Computed values

At the r²SCAN + spin-orbit coupling level, Mn$_{2}$RhS$_{4}$ in #12 shows a Mn orbital moment for magnetization along the b axis of 0.004 μB and a Mn orbital moment for magnetization along [0.59 0 1] of 0.006 μB.
According to r²SCAN, ZrTaCr in Imma has an antiferromagnetic-to-paramagnetic transition temperature of 550 K, a width of the magnon spectrum of 252 meV, a largest spin-wave velocity of 85 km/s and a smallest spin wave velocity of 32 km/s.
According to r²SCAN, potassium tetrafluoroaurate (KAuF$_{4}$) in #140 has an Au NQCC (absolute value) of 242 MHz and a highest ν$_{NQR}$(Au) of 121 MHz.
According to r²SCAN with HSE06 band edges, a Mn-for-Pt substitution in BaLa$_{2}$O$_{5}$Pt in #127 (growth conditions giving the lowest defect formation energy) has a formation energy at the VBM for charge state +1 of -0.34 eV and a formation energy at the VBM for charge state 0 of 1.44 eV.